Simulation summary

[HSE] α-quartz silica (P3221, trigonal), F_O-H_i, charge -1, spin 1/2, about C1 symmetry, nucleus: F with 1 Si at 1.68 Å, part of the defect, 2.79 Å from the atom with the most spin (remark: this charge is never the stable one; in a test radical the isotropic part was over 25% off the all-electron value): a_iso(¹⁹F) = 38.6 MHz, ¹⁹F dipolar hyperfine coupling T (A∥ = A_iso + 2T) = 55.0 MHz